Simulation summary

With LDA, we obtain for a (100) slab of InTa2Se2S2 in Imm2 (6.8 Å thick film) an E_vac − E_CBM of 4.56 eV.